Computed values

[r²SCAN] anatase TiO2 (I41/amd), Al on Ti's site: unpaired electrons (charge +3) = 0.0, unpaired electrons (charge +2) = 1, unpaired electrons (charge +1) = 0.0, unpaired electrons (charge -1) = 0.0